1. monoclinic ZrO2 (P21/c), Hf on Zr's site next to Mg on Zr's site, charge -1, spin 1/2, about C1 symmetry, nucleus: Zr with 7 O at 2.05 to 2.26 Å, 4.73 Å from the atom with the most spin: DD-PBE0 on HSE06 geometries (remark: this charge is never the stable one; the isotropic part is numerically unsure by about 3 MHz; the isotropic part lacks core polarization) isotropic hyperfine parameter a for zirconium-91 -1.15 MHz